First-principles data

Compound, Symmetry, System, Functional, Remark, Result
Pd3Cu, #25, -, DFT (PBEsol), -, ρ 11.43 g/cc; average nearest-neighbor distance ⟨d_NN⟩ 2.671 angstrom; length of lattice vector a 2.697 angstrom; unit-cell parameter b 4.443 angstrom; unit-cell edge length c 4.643 angstrom; mean bond length between the Cu site and its 12 nearest neighbours 2.697 angstrom
HfAg, #129, -, DFT (PBEsol), -, average volume per atom 18.8 A^3/atom
SnSi4Ge2C, #6, (001)-plane biaxial strain: +2%, PET-OMAD-S (machine-learned potential), -, lowest zone-centre optic mode frequency (negative when imaginary) 64.34 1/cm
Mg3CdGe8, #166, -, MACE-MPA-0 (machine-learned potential), without LO-TO splitting, top zone-centre optical mode 214 1/cm
MgCdSi2SbP3, #1, -, DFT (r2SCAN), -, average volume per atom 23.0 A^3/atom
Sr2AgAuPd2Si4, #21, -, DFT (LDA), -, calculated energy band gap 0.00 eV
fluorine (F), #166, at 4 GPa, DFT (LDA), without LO-TO splitting, top zone-centre optical mode 982 1/cm
Cd5Ag, #187, -, vdW-DF, doubtful, DOS within ~0.2 eV of E_F 0.307 states/eV per atom